With LAK on r²SCAN geometries, we obtain for an H atom (neighbours Ga at 1.65 Å (which has 3 O), In at 1.97 Å (4 O); nearest O at 2.59 and 2.74 Å) at an O vacancy holding one H (charge +1; as H on metal; the missing O was bonded to 2 In and 1 Ga; nearest metals Ga at 1.7 Å, In at 2.0 Å, In at 2.4 Å, Ga at 3.3 Å and Zn at 3.8 Å) in InGaZnO4 (amorphous, low density, 4.75 g/cm³) (remark: such values missed their lab check, which had only other elements; a learned potential made the glass) a ²H quadrupole coupling C_Q (eQV_zz/h) of 0.085 MHz and a ηQ of 0.03.